DFT results

F3O2Rb2V (Pnma, No. 62) by r²SCAN => average Bader charge of Rb 0.91 e, average Bader charge of V 2.34 e, average Bader charge of O -0.92 e, average Bader charge of F -0.77 e
Al20PrTi2 (Fd-3m, No. 227) by r²SCAN => plasma energy 3.04 eV, √⟨v_F²⟩ 4.75 ×10⁵ m/s, figure of merit ρ0λ 28.2 ×10⁻¹⁶ Ω m²